Simulation summary

MACE-MPA-0 (machine-learned potential) predicts that Rh₄As₄Se₃S [Cm] (remark: without LO-TO splitting) has a highest phonon wavenumber at q = 0 (without LO–TO splitting) of 290 cm^-1.

r2SCAN predicts that Ti3MgC [Pm-3m] (on the lattice of Ti3AlC) has a minimum optical phonon frequency ω_min at the Γ point (imaginary modes negative) of 228.2 cm^-1.

PBEsol+DMFT predicts that TaNi2Al [Fm-3m] (+0.5% biaxial strain in the (001) plane) has a largest long-lived d-shell local moment in the paramagnetic state of 0.061 Bohr magnetons, a highest instantaneous on-site magnetic moment of the d electrons of 1.018 Bohr magnetons and a mass enhancement factor of 1.194.

HISS+SOC gives Ba2AuP [Fm-3m] (-0.75% biaxial strain in the (111) plane) a calculated minimum vertical band gap of 1.388 eV.

r2SCAN gives SrPt₂Ag₃ [P6/mmm] a cell volume per atom of 20 Å³ per atom.

r2SCAN predicts that KLi₂SbSe₄ [I-42m] has an electron band mass of 0.56 m_0.

AM05 predicts that Al₂Sc₂Zr [I4/mmm] has an electronic DOS in a window of about ±0.2 eV centered on the Fermi energy of 0.941 states/eV per atom.

HSE06 predicts that Zr₄CuGaC₂ [P-6m2] (lattice parameters set to Ti₄CuGaC₂ values) has a calculated VBM–CBM gap of 0.0 eV.

HSE06+D3 predicts that InCl2Br [C2/m] has a crystallographic density Dx of 3.771 g/cm^3, an average nearest-neighbor distance of 2.570 Å, a unit cell dimension a of 6.470 Å, a unit-cell parameter b of 11.59 Å, a lattice constant c of 6.542 Å and a conventional unit cell angle β of 107.4 deg.

PBEsol gives Na₂Sb₂STe₂Se [P1] a heat of formation of -0.5 eV/atom.

AM05 gives magnesium boron nitride [P6₃/mmc] a calculated minimum vertical band gap of 1.410 eV.

HSE03+SOC predicts that CsSnFBr2 [P21/m] (at 3 GPa) (remark: without LO-TO splitting) has a highest phonon wavenumber at q = 0 (without LO–TO splitting) of 446 cm^-1.